Calculated properties

According to transition-state theory on HSE06-D3(BJ)//r²SCAN+rVV10 with a ωB97M-V cluster correction, the etch step (*CH2)SiF3 + HF(g) → *CH3 + SiF4(g) (HF breaking the last Si-C back bond) on hydroxylated (101) face of α-cristobalite (SiO2) bearing 4.9 Q³ silanols per nm² (1.63 nm² slab model) (remark: r2SCAN+rVV10 missed its lab check on barriers) has a log10 of the rate of crossing the barrier in s⁻¹ (from the gas at 1 Torr, per free site, 25 °C) of -21.5, a log10 of the rate of crossing the barrier in s⁻¹ (from the gas at 1 Torr, per free site, 250 °C) of -11.4, a log10 of the rate of crossing the barrier in s⁻¹ (from the gas at 1 Torr, per free site, 600 °C) of -5.9, a log10 of the rate constant of crossing the barrier in s⁻¹ (from the adsorbed state, 25 °C) of -20.7, a log10 of the rate constant of crossing the barrier in s⁻¹ (from the adsorbed state, 250 °C) of -6.7 and a log10 of the rate constant of crossing the barrier in s⁻¹ (from the adsorbed state, 600 °C) of 0.7. At the RPBE on r²SCAN geometries level, Re on Pd's site in amorphous Pd80Si20 (mean over sites) (remark: the same calculation in r2SCAN missed its lab check; a learned potential made the glass; some hops differ from the host atom's; only 1 site gave a value; sites were chosen for an easy hop of the host's atom) shows an activation energy of the vacancy hop relative to Pd's own (barrier difference less binding) of 0.36 eV. At the r²SCAN-D4//ωB97X-D3(BJ) level, the gas-phase dissociation Se(NEt2)(OH) → Se(NEt2) + OH (remark: not checked against measurements) shows a bond dissociation energy at 0 K of 2.44 eV. According to DFT (LDA), perovskite (SrTiO3)_8 containing 6 substitutional Pb at Sr positions (one stress-free SQS supercell, P4mm symmetry, apc ≤ bpc ≤ cpc) (remark: not checked against measurements) has a lattice constant a of 3.863 Å, a lattice constant b of 3.863 Å, a lattice constant c of 3.983 Å, a volume per formula unit of 59.42 Å³ and a mean bond angle at the anions that join octahedra of 170.1 degrees. According to PBEsol on HSE06 geometries, a F–Mn defect pair (FN–MnGa) in wurtzite GaN (charge +1, spin 5/2, about Cs symmetry, nucleus: Mn with 3 N at 2.02 to 2.03 Å and 1 F at 2.29 Å, part of the defect and with the most spin) (remark: transition-metal guests' couplings missed their lab check; the orbital term is left out, and may be large) has an isotropic ⁵⁵Mn hyperfine coupling a of -28.8 MHz and an axial ⁵⁵Mn hyperfine coupling b (A∥ = a + 2b) of -3.62 MHz. According to r²SCAN with half a core hole, an O atom (of a hydroxyl; neighbours Ga at 1.88 Å (which has 4 O), Zn at 1.94 Å (4 O); H at 0.981 Å; 0.98 Å from the defect) at interstitial H (charge +1; as a hydroxyl; nearest metals Zn at 2.3 Å, Zn at 2.3 Å, Ga at 2.4 Å, Zn at 2.5 Å and Ga at 3.0 Å) in gallium zinc oxide (amorphous, 1 Ga per 1 Zn) (convolved with a 1 eV broadening function, energies calibrated on the observed peak of ZnO) (remark: not checked against measurements; a learned potential made the glass) has a peak cross-section of the O K-edge absorption (1st of 2 peaks) of 1.37 Mb and a peak cross-section of the O K-edge absorption (2nd of 2 peaks) of 0.51 Mb. At the ωB97M-V//ωB97X-D3(BJ) level, the gas-phase silylation W((CH3)3CN)2(N(CH3)2)2 + SiH4 → W((CH3)3CN)2(N(CH3)2)(SiH3) + HN(CH3)2 (remark: not checked against measurements) shows a reaction enthalpy at 298 K of 40.7 kJ/mol, a Gibbs energy of reaction at 100 °C and 1 bar of 29.0 kJ/mol, a Gibbs energy of reaction at 200 °C and 1 bar of 25.4 kJ/mol, a Gibbs energy of reaction at 300 °C and 1 bar of 21.8 kJ/mol and a Gibbs energy of reaction at 400 °C and 1 bar of 18.1 kJ/mol. According to RPBE, diffusion of the pair of substitutional S and a vacancy on Si sites along the coincidence interface of tetragonal WSi2(110) with Ti-terminated TiN(111) (matched at 4:9 surface cells, rotated by 0.2°, TiN strained by 1.2% and 0.4%) (remark: the same calculation in r2SCAN missed its lab check; an idealized interface) has a migration barrier (along [-111]) of 3.21 eV, a migration barrier (in the plane, perpendicular to [-111]) of 3.21 eV, a migration barrier in the easiest direction minus the bulk's of 2.04 eV and a migration barrier in the easiest direction minus the bulk's, plus the segregation energy of 0.20 eV. According to DFT (r2SCAN), an ordered alloy with Ta substituting for 1 of 16 Cu atoms in Cu (Fm-3m, #225) (charge-neutral Cu15Ta supercell (Im-3m)) (remark: good to about 1 Å³) has a volume change per Ta atom (from the pure host) of 7.8 Å³. According to r²SCAN molecular dynamics, one impact of a neutral 50 eV Ar atom on bare (100) face of Si0.5Ge0.5 reconstructed into a p(2×2) pattern of tilted dimers (incident at 55° from the normal, on a line that passes 0.66 Å from Si 3.0 Å below the top and 1.91 Å from Si 1.8 Å below the top, slab at 0 K, depths below the host's highest atom, negative above it) (remark: one trajectory, not a mean) has a distance from the projectile to its nearest atom (at 0.8 fs) of 3.81 Å, a distance from the projectile to its nearest atom (at 5 fs) of 3.55 Å, a distance from the projectile to its nearest atom (at 9.2 fs) of 3.40 Å, a distance from the projectile to its nearest atom (at 13.4 fs) of 3.02 Å, a distance from the projectile to its nearest atom (at 17.6 fs) of 2.65 Å and a distance from the projectile to its nearest atom (at 21.8 fs) of 2.42 Å. According to PBEsol ΔSCF on r²SCAN+rVV10 geometries, a Se atom (bonded to 2 H, and to Ir of the surface) of intact adsorbed H2Se on adsorbate-free Ir(111) (coverage = 0.98/nm2) (remark: not checked against measurements; at best metastable, as a reacted form is lower) has a core-level Se 3d5/2 binding-energy shift (relative to Se bonded to 2 H in gaseous H2Se, after adding the adsorbate-free surface's work function) of -0.72 eV. According to HSE06 ΔSCF on r²SCAN geometries, an O atom (of a hydroxyl; neighbours Ga at 1.87 Å (which has 4 O), Zn at 2.10 Å (4 O), Zn at 2.25 Å (4 O); H at 0.986 Å; 0.99 Å from the defect) at interstitial H (charge -1; as a hydroxyl; nearest metals Ga at 2.4 Å, Ga at 2.6 Å, Ga at 2.6 Å, Zn at 2.7 Å and Zn at 2.8 Å) in non-crystalline In–Ga–Zn oxide with [In]:[Ga]:[Zn] = 1:1:4 (remark: a learned potential made the glass; it may ionize in a larger cell; metals trap two of the electrons, and in HSE06 such forms are almost never as stable as charge +1; includes a lasting rearrangement of the glass; without the cell's charged background, about 0.2 eV higher per unit of positive charge) has a core-level O 1s binding-energy shift (relative to its element's mean in the defect-free film) of 2.05 eV. According to HSE06 at r²SCAN's lattice, a F–H defect pair (F_O–H_i) in ZrSiO4 (I4_1/amd, #141) (C1-symmetric defect with net charge 0) has a bond length H-Si (at the defect) of 1.452 Å and a bond length F-H (at the defect) of 2.019 Å. At the LAK on r²SCAN geometries level, an O atom (bonded to 4 In; 3.12 Å from the defect) at interstitial H (charge +1; as a hydroxyl; nearest metals In at 2.4 Å, In at 2.4 Å, In at 2.5 Å, In at 2.7 Å and In at 3.5 Å) in amorphous In2O3 (remark: such values missed their lab check; a learned potential made the glass; the structure isn't a minimum in HSE06; the sign means little, as η is near 1) shows a quadrupole coupling C_Q of ¹⁷O of 1.30 MHz. At the r²SCAN+rVV10 level, indium cluster (n = 2) on a bare InP(110) substrate (lowest-energy flat-lying configuration) (remark: the flat form isn't level) shows a shortest In-In distance within the cluster of 3.05 Å, a shortest distance to a surface P atom of 2.69 Å, a net Bader charge on the cluster of 0.68 e, a net Hirshfeld spin moment on the cluster of 0.0 μB and an adhesion energy against the free cluster frozen in this shape (positive if bound) of 3.04 eV. At the HSE06 on r²SCAN geometries level, an In atom (bonded to 6 O at 2.12 to 2.26 Å) in indium zinc oxide (amorphous, 1 In per 2 Zn) (quenched sample no. 4, free of defects) (remark: such values missed their lab check, which had only other elements; a learned potential made the glass) shows a quadrupole coupling C_Q of ¹¹⁵In of -179 MHz.